With r²SCAN, we obtain for Rh3Ti2Y (P4/mmm) a ΔH_f of -0.8 eV/atom.
With SCAN, we obtain for the neutral Ba vacancy (site 1 of 2) in HfSc2Ba3O9 (P-3m1) (30-atom supercell, referenced to the pure elements) (remark: doubtful: it includes the strain energy of another functional's geometry) a formation enthalpy of 10.4 eV.